Computed values

SevenNet-0 (machine-learned potential) predicts that hexagonal V3Nb3Ge2Si in P-62m has a K_0 of 165 GPa.
GGA-PBEsol gives orthorhombic Li2NaTaSe2S2 in Fmm2 (remark: doubtful) a harmonic mean of the directional hole effective masses of 1.100 m0.
r²SCAN gives cubic MgPd2Ga in Fm-3m a volume of 14.9 Å³ per atom.
LDA gives orthorhombic Ga2AlN2P in Imm2 a K_0 of 156 GPa.